First-principles data

A Si atom (bonded to 3 Si at 2.39 to 2.44 Å; 0.0 Å from the defect's centre; 0.5 Å into the Si from the interface) at a Si dangling bond (backed by three Si, a model of the Pb1 centre) (charge -1; 0.5 Å into the Si from the interface) in a stack of SiO₂/Si(001) (model 4) was studied in r2SCAN ΔSCF on HSE06 geometries (remark: atoms' shifts narrowly missed their lab check; one small model of the interface; the frozen core made Si's shifts 12% too large in test molecules), where its core-level Si 2p binding-energy shift (relative to the mean line inside the Si without the defect) equals -1.33 eV.